First-principles data

Crystal & Space group & System & Functional & Bulk modulus K [GPa] & experiment \\
\hline
Re3MoTaHf & P-3m1 & - & DFT-r2SCAN & 275 & - \\
ZrZnGe & P4/nmm & no spin & DFT-r2SCAN & 121 & - \\
BeCo3Re2 & P6_3/mmc & spin-restricted & DFT-r2SCAN & 324 & - \\
B20 OsSi & - & - & r2SCAN+rVV10 & 231 & - \\
Co2RbTeO6 & C2 & - & r2SCAN+rVV10 & 66 & - \\
RbAuO & Pnma & - & r2SCAN+rVV10 & 21 & - \\
Tl5YS4 & R3m & - & r2SCAN+rVV10 & 27 & - \\
Ga2LiBrCl6 & Cc & - & r2SCAN+rVV10 & 12 & - \\
ScZrTe2 & P63/mmc & - & DFT-r2SCAN & 83 & - \\
Hg2CdO3 & Ama2 & - & r2SCAN+rVV10 & 57 & - \\
Pt7Ir3Nb3Ta7 & Pmm2 & - & DFT-PBE & 247 & - \\
HfOS & P4/nmm & - & DFT-PBE & 174 & - \\
Ga2CuZr2Lu & Cmcm & spin-restricted & DFT-r2SCAN & 102 & - \\
Os2Th & P6_3/mmc & spin-restricted & DFT-PBE & 210 & - \\
CaCO3 & P321 & - & DFT-r2SCAN & 83 & CaCO3 (calcite, R-3c): bulk modulus = 69 GPa (298 K) \\
Bi25O24Cl27 & Cm & - & r2SCAN+rVV10 & 23 & - \\